Calculated properties

- GeSn2SiO8 (Cmm2), on the lattice of HfSn2SiO8: DD-PBE0 calculated band gap 2.84 eV
- SnWS4 (Cm): r2SCAN+rVV10+SOC density of states within about 0.2 eV of the Fermi level 0.258 states/eV per atom
- Cs5AgO2Te (P4/mmm): hybrid DFT (HSE06) calculated band gap 2.20 eV
- Ba2GeSiN4 (I-4): B3PW91 calculated band gap 3.92 eV
- Zn5Pb (R32): DFT (r2SCAN) (remark: without LO-TO splitting) top optical phonon 188 cm-1
- AgTi4SnC2 (P-6m2): r2SCAN+rVV10 calculated band gap 0.00 eV
- Sr2ScO3Cl (P4/nmm), uniaxial strain ε = -3% along [110]: DFT (r2SCAN) (remark: without LO-TO splitting) top optical phonon 652 cm-1
- Mg4SSe2Te (P-4m2): EV93 (remark: doubtful) hole mass (harmonic mean over directions) 0.749 m_e
- In4AlPAs4 (Imm2): SOGGA11 energy of formation -0.25 eV/atom
- Ba2LaSbO6 (Fm-3m): hybrid DFT (HSE06) (remark: without LO-TO splitting) top optical phonon 765 cm-1
- Ga3Al2N4P (Cm): DFT (PBEsol) calculated band gap 0.31 eV
- ScAlO2Cl2 (Pmm2): HSE06+D3 calculated band gap 5.62 eV